Computed values

Task: estimate the r2SCAN+U result for Na2SrVO(PO4)2 (Pnma).
Answer: mean Na Bader volume 8.1 Å³, mean Sr Bader volume 16.3 Å³, mean V Bader volume 7.5 Å³, mean P Bader volume 2.8 Å³ and mean O Bader volume 15.0 Å³